Computed values

## an isolated pair of neutral Mn and Au atoms, lowest electronic state found, spin-unrestricted
scalar-relativistic LDA results
remark: unlike r2SCAN's
net number of unpaired spins (0.5 Å apart): 0.00
net number of unpaired spins (1.3 Å apart): 2
net number of unpaired spins (1.6 Å apart): 4

## Ga2O3 in the amorphous state, O atom (bonded to 3 Ga; 3.53 Å from the defect) at an O vacancy (charge 0; the missing O was bonded to 2 Ga; nearest metals Ga at 1.3 Å, Ga at 1.6 Å, Ga at 3.0 Å, Ga at 3.5 Å and Ga at 3.7 Å)
r2SCAN results
remark: such values missed their lab check; a learned potential made the glass; includes a lasting rearrangement of the glass
quadrupole coupling C_Q of ¹⁷O: 5.37 MHz
field-gradient asymmetry η: 0.08

## InGaZnO4 (R3m) with B on 25% of the Ga sites (3.1×10²¹ cm⁻³), crystal with Ga and Zn in separate layers, periodic array of neutral dopants, at the undoped r2SCAN lattice, site symmetry 3m, no spin-orbit coupling
LAK on r²SCAN geometries results
remark: not checked against measurements
shift on doping of the lowest level into which the conduction band edge splits: -0.114 eV
spectral weight of the lowest level into which the conduction band edge splits: 81 %
shift on doping of the second-lowest level into which the conduction band edge splits: 2.420 eV
spectral weight of the second-lowest level into which the conduction band edge splits: 8 %

## gas-phase dissociation SiH3(tBu)⁺ → SiH2(tBu)⁺ + H
ωB97M-V//ωB97X-D3(BJ) results
remark: not checked against measurements
dissociation energy at 0 K: 1.74 eV

## one F atom replacing one O atom in amorphous In-Ga-Zn oxide (In:Ga:Zn atomic ratio 2:1:3), at an O site originally bonded to In at 2.05 Å, Zn at 2.16 Å, In at 2.28 Å, In at 2.29 Å, Fermi level at the conduction band minimum, against ½F2 and ½O2
DD-PBE0 results
remark: a learned potential made the glass; not checked against measurements; one site in one model
formation energy (charge +1): -1.06 eV

## amorphous HfO2 on an amorphous InGa3Zn2O8 substrate, Zn atom (bonded to 4 O at 1.99 to 2.02 Å; 1.0 Å into the amorphous InGa3Zn2O8 from the interface) in a stack
r²SCAN ΔSCF on HSE06 geometries results
remark: atoms' shifts narrowly missed their lab check; one small model of the interface
core-level Zn 2p binding-energy shift (relative to the mean line inside the amorphous InGa3Zn2O8): 0.09 eV

## a-In–Ga–Zn–O with cation ratio In:Ga:Zn = 1:4:1, In atom (bonded to 5 O; 4.00 Å from the defect) at an O vacancy (charge 0; the missing O was bonded to 3 Ga; nearest metals Ga at 1.4 Å, Ga at 1.6 Å, Ga at 2.1 Å, Ga at 2.8 Å and Ga at 3.4 Å)
HSE06 on r²SCAN geometries results
remark: such values missed their lab check, which had only other elements; a learned potential made the glass
quadrupole coupling C_Q of ¹¹⁵In: -294 MHz

## ionizing collision of an electron with a free CFCl2I molecule producing CFCl2 + I⁺ + 2e
CCSD(T)//ωB97X-D3(BJ) results
thermochemical threshold energy at 0 K: 12.11 eV

## amorphous Hf0.5Zr0.5O2 on an amorphous SiO2 substrate, O atom (bonded to 2 Si at 1.63 Å with an angle of 130°; 0.1 Å into the amorphous Hf0.5Zr0.5O2 from the interface) in a stack
HSE06 ΔSCF results
remark: atoms' shifts narrowly missed their lab check; one small model of the interface
core-level O 1s binding-energy shift (relative to the mean line inside the amorphous Hf0.5Zr0.5O2): 1.60 eV

## AlN, substitutional As on the N site (As_N), charge state +2, S = 1, approximately Cs symmetry
DD-PBE0 on HSE06 geometries results
net spin on all the Al atoms: 0.26 electrons
net spin on all the As atoms: 0.97 electrons
net spin on all the N atoms: 0.77 electrons

## the gas-phase ion-pair formation e⁻ + SiH2(OtBu) → SiH(OtBu)⁺ + H⁻ + e⁻
PBE0-D3(BJ)//ωB97X-D3(BJ) results
remark: not checked against measurements
thermochemical threshold energy at 0 K: 9.71 eV

## Ag-doped Cu Σ5 (310)[001] symmetric tilt grain boundary (fcc), solute coverage of one atom per 0.81 nm²
PBEsol results
remark: the same calculation in r2SCAN missed its lab check
segregation energy from a substitutional site in bulk Cu (negative if bound) (most stable site): -0.77 eV